DFT results

2H-MoS2 (P63/mmc), K on Mo's site by hybrid DFT (HSE06) -> d_min(K–S), q = 0 2.60 angstrom, K displacement from the ideal lattice site, charge state 0 0.59 angstrom, d_min(K–S), q = -1 2.62 angstrom, K displacement from the ideal lattice site, charge state -1 0.40 angstrom, d_min(K–S), q = -2 2.66 angstrom, K displacement from the ideal lattice site, charge state -2 0.04 angstrom